ilmenite-type PbHfO3, stress-free by PBEsol (remark: not checked against measurements; the ilmenite-type cell's phonons weren't tested) → energy relative to the perovskite phase 242.9 meV per formula unit